crystal & space group & method & computed VBM–CBM gap [eV] & lab value \\
\hline
Cs3SbS4 & P-42_1c & r2SCAN meta-GGA & 2.80 & - \\
ThO2 & P4/nmm & HSE06 hybrid DFT & 3.62 & ThO2 (Fm-3m): band gap 5.75 eV \\